Computed values

clean Si(001)-2×1 with −1.5% in-plane biaxial strain, neutral Ga atom on Si's site, 2.29 nm² cell
functional: RPBE//r2SCAN+rVV10
remark: r2SCAN+rVV10 missed its lab check; includes a rearrangement of the surface; may include the trapping of the dopant's carrier
segregation energy from the ninth atomic layer to the second atomic layer (negative if favourable): -0.42 eV